Calculated properties

Crystal  Space group  Theory  Shear modulus [GPa]  Elastic modulus [GPa]
tetragonal NbV4Ni4P4  No. 87  r²SCAN  111  284